Calculated properties

compound, symmetry, theory, modulus of rigidity [GPa], Young modulus [GPa]
Th2Ir4Ga3, Cmce, DFT (r2SCAN), 61, 164